DFT results

ordered Hf0.5Zr0.5O2 (Pc, No. 7), W-H pair (W_Hf–H_i), ferroelectric orthorhombic phase with alternating (001) planes of Hf and Zr, q = -2, S = 1/2, near-C1 symmetry / DD-PBE0 on HSE06 geometries / summed spin population Σρ(H): 0.03 electrons / summed spin population Σρ(Hf): 0.00 electrons / summed spin population Σρ(O): 0.18 electrons / summed spin population Σρ(W): 0.78 electrons / summed spin population Σρ(Zr): 0.01 electrons